{"compound": "P substituting for Si at the coincidence interface of Si-terminated CoSi2(111) with β-Si3N4(0001)", "system": "one solute atom per 0.49 nm², matched at 4:1 surface cells, rotated by 0°, Si3N4 strained by -1.2% and -1.2%", "method": "DFT (r2SCAN)", "remark": "not checked against measurements; an idealized interface, with no sites tried inside the Si3N4; the fracture surfaces are metastable", "free-surface segregation energy from a substitutional site in bulk CoSi2 (negative if bound), solute on the CoSi2 fracture surface [eV]": -0.89}
{"compound": "substitutional C on the Si site at the Si-terminated CoSi2(111)/Ta-terminated WC-type TaN(0001) coincidence interface", "system": "one solute atom per 0.86 nm², with TaN strained -2.2% and -2.2% to fit a 7:12 surface-cell match at 10.9° rotation", "method": "DFT (r2SCAN)", "remark": "not checked against measurements; an idealized interface, with no sites tried inside the TaN; the conductor would break within itself first", "free-surface segregation energy from a substitutional site in bulk CoSi2 (negative if bound), solute on the CoSi2 fracture surface [eV]": -0.85}